First-principles data

compound & symmetry & theory & result \\
\hline
TiP₂O₇ & P2₁/c, #14 & r²SCAN & mean Bader basin volume (Ti) 6.7 Å³; mean Bader basin volume (P) 2.8 Å³; mean Bader basin volume (O) 16.1 Å³ \\
AuI₃ & P1̄, #2 & r2SCAN+rVV10 & mean Bader basin volume (Au) 23.1 Å³; mean Bader basin volume (I) 42.3 Å³ \\
VRu₃ & P6₃/mmc, #194 & r²SCAN & mean Bader basin volume (V) 9.0 Å³; mean Bader basin volume (Ru) 14.9 Å³ \\
Ba₄PdZn₃ & Pmm2, #25 & r²SCAN & mean Bader basin volume (Ba) 34.8 Å³; mean Bader basin volume (Pd) 36.3 Å³; mean Bader basin volume (Zn) 33.8 Å³ \\